First-principles data

crystal & space group & case & observed & theory & remark & result \\
\hline
Cs2CdGeTe4(100) & I-42m, no. 121 & 18.0 Å thick & - & r²SCAN & - & ionization potential (IP) 5.3 eV \\
FePbO3 & R-3, no. 148 & - & - & r2SCAN+rVV10 & - & formation energy from the elements -1.3 eV atom⁻¹ \\
Mg2CdZnO4 & I-42m & (100) surface, 7.1 Å film & - & HSE & - & ionization potential (IP) 6.8 eV \\
NbAu2 & I4/mmm, no. 139 & neutral Au monovacancy (VAu), 27-atom host supercell & - & OFR2 & - & DOS within ~0.4 eV of E_F 0.734 states/eV per atom \\
ZrPtSi2 & Cmcm & (001) surface, 7.8 Å film & - & r²SCAN & - & γ_surf 1.6 J/m^2 \\
Ta2Ir2Au & P4/mbm, no. 127 & - & - & HSE & - & elastic stiffness c33 431.7 GPa; elastic stiffness c44 97.87 GPa; polycrystalline Poisson's ratio ν (Hill average) 0.347 \\
W2Mo7Pt3 & Pm, no. 6 & Zr at the W position (ZrW) (site 2 of 2), site fraction 1/4 & - & r²SCAN & - & DOS within ~0.4 eV of E_F 0.824 states/eV per atom \\
HfPtSe3Te & C2/m, no. 12 & atomically thin sheet, number of layers: 1 & - & r2SCAN+rVV10 & doubtful & work function 4.9 eV \\
MgSc3O & Pm-3m, no. 221 & neutral Sc monovacancy (VSc), 40-atom host supercell, chemical potentials taken from the elemental phases & - & HSE & doubtful: it includes the strain energy of another functional's geometry & E_form 1.3 eV \\
Ca2RhPt3 & R-3m, no. 166 & neutral Ca monovacancy (VCa), 24-atom host supercell, chemical potentials taken from the elemental phases & - & rev-vdW-DF2 & doubtful: it includes the strain energy of another functional's geometry & E_form 3.0 eV \\
Ti2NSb(11-20) & P63/mmc, no. 194 & 8.0 Å thick & - & BEEF-vdW & - & theoretical band-gap energy 0.0 eV \\
ZrBi(001) & P4/nmm, no. 129 & 6.3 Å thick & - & LDA & - & DOS within ~0.2 eV of E_F 0.788 states/eV per atom \\
BaHfS3 & Pnma & (001) surface, 10.4 Å film & - & r²SCAN & doubtful: the cells may differ in a second way, such as a distortion that only some of them made, so their differences needn't come from the stated change & E_vac − E_CBM 4.6 eV \\
Co8In(001) & I4/mmm, no. 139 & 7.1 Å thick & - & r²SCAN & - & net magnetization 1.6 Bohr magnetons per atom \\
ZnSnO3 & Pnc2, no. 30 & - & ZnSnO3 (phase not stated): band gap 3.5 eV (1e+20 carriers per cm³) & DD-r2SCANH & - & theoretical largest energy gap near the Fermi level 3.567 eV; theoretical HOMO-LUMO gap 3.567 eV \\
Ba4CaF10 & I4/m & (101) surface, 10.2 Å film & - & GGA-PBEsol & - & ionization potential (IP) 7.0 eV \\
RhNiCu4 & P4/mmm & (110) surface, 3.6 Å film & - & GGA-PBEsol & - & theoretical band-gap energy 0.0 eV \\
NpOs2Si2 & I4/mmm, no. 139 & Pt at the Os position (PtOs), site fraction 1/10 & - & LDA & doubtful: it includes the strain energy of another functional's geometry & substitutional energy -1.0 eV \\
Al5S6 & C2/m, no. 12 & - & - & GGA-PBEsol & - & formation energy from the elements -0.8 eV atom⁻¹ \\
NbMoCr2C2 & P4mm, no. 99 & neutral Cr monovacancy (VCr) (site 2 of 2), 24-atom host supercell, chemical potentials taken from the elemental phases & - & GGA-PBEsol & - & E_form 2.4 eV \\
MgAgPdAl2 & P-1 & - & - & r²SCAN & - & mass per unit volume 5.840 g/cm3; mean nearest-neighbor separation 2.629 Å; lattice parameter a 5.279 Å; length of lattice vector b 5.289 Å; lattice parameter c 6.866 Å; mean bond length at the Ag site for 11-fold coordination 2.848 Å \\
Ga2B2P3Sb & P1 & Si substituting for P (site 2 of 6), 1 in 12 & - & r2SCAN+D3(BJ)-ATM & doubtful: it includes the strain energy of another functional's geometry & substitutional energy 1.1 eV \\
Sn5S8Se2 & P-3m1, no. 164 & neutral S-on-Se antisite (SSe), 45-atom host supercell, chemical potentials taken from the elemental phases & - & LDA & doubtful: it includes the strain energy of another functional's geometry & E_form -0.3 eV \\
Mg8Ru4AlIn3 & Imm2, no. 44 & - & - & PET-OMat-S (machine-learned potential) & - & formation energy from the elements -0.1 eV atom⁻¹ \\
Cd3Hg5O8 & P1, no. 1 & - & - & SevenNet-l3i5+D3(BJ) (machine-learned potential) & - & enthalpy of mixing ΔH_mix from the Pnma end members HgO and CdO -3.724 meV atom⁻¹ \\
Na2MoCl2F4 & C2/m, no. 12 & - & - & GGA-PBEsol & doubtful & hole effective mass m_h* harmonically averaged over directions 4.434 mₑ \\
Sc7CoCl12 & R-3, no. 148 & Ca at the Sc position (CaSc) (next to 5 Cl and 1 Co), site fraction 1/14 & - & MACE-MPA-0 (machine-learned potential) & - & substitutional energy -0.4 eV \\
In3Ga3S8 & Imm2, no. 44 & neutral S monovacancy (VS) (site 4 of 4), 28-atom host supercell & - & HISS & doubtful: the average over energy may be far from the value at the Fermi level itself, and can even change the other way & DOS within ~0.4 eV of E_F 0.152 states/eV per atom \\
La2PdGa10(101) & I4/mmm, no. 139 & 8.6 Å thick & - & HSE & - & work function 4.1 eV \\
Ca3PtAl3Sn2(10-10) & P-62m, no. 189 & 18.8 Å thick & - & vdW-DF3-opt1 & doubtful: it includes the strain energy of another functional's geometry & γ_surf 1.0 J/m^2 \\
Hf4Co7Ge6 & Im-3m, no. 229 & Sc at the Hf position (ScHf), site fraction 1/8 & - & PET-OMat-S (machine-learned potential) & - & substitutional energy -0.2 eV \\
Sc4Pd2NiZn & R-3m, no. 166 & neutral Ni monovacancy (VNi), 32-atom host supercell, chemical potentials taken from the elemental phases & - & r2SCAN+rVV10 & - & E_form 1.3 eV \\